Calculations on Ti$_3$CuS$_6$ (No. 162) (element: Cu, temperature: 600, vacancies: 0) with PET-MAD corrected by r²SCAN, by classical dynamics yield a log tracer diffusion coefficient of Cu (or its upper limit) at 600 K in the perfect crystal of -5.16 log₁₀ of cm²/s and an activation energy of Cu's diffusion in the perfect crystal, in dynamics under a potential corrected by DFT of 0.25 eV.

With r²SCAN, we obtain for SiO(SO4) (P212121) a density of 3.10 g/cm³, an energy above competing phases of 76 meV/atom and a cohesive energy of 5.00 eV/atom.